Simulation summary

- Cu65C35 in the amorphous state, prepared by melt quenching, static atoms: PBEsol + Kubo-Greenwood (remark: the same calculation in r2SCAN missed its lab check on glasses; the cells have too few levels near the Fermi level for a sure extrapolation; the true value may be far higher, owing to localization; some light atoms bonded to each other; not fully relaxed; a learned potential made the glass) residual resistivity 322 μΩ·cm